o-HfO2 (#29), (C_O + C_O) complex, charge -1, spin 1/2, on the O site with 4 Hf at a mean 2.18 Å and the O site with 4 Hf at a mean 2.18 Å, about C1 symmetry, nucleus: Hf with 6 O at 2.03 to 2.86 Å and 2 C at 2.16 to 2.19 Å, 2.19 Å from the atom with the most spin / hybrid DFT (HSE06) (remark: hardly checked against measurements for such a metal; the electron may be partly the host's own; the orbital term is left out, and may be large; the isotropic part lacks core polarization) / ¹⁷⁷Hf HFC principal value Aii (lowest in magnitude): -12.0 MHz / principal component of A(¹⁷⁷Hf) with the second-largest magnitude: -13.0 MHz / ¹⁷⁷Hf HFC principal value Aii (greatest in magnitude): -14.6 MHz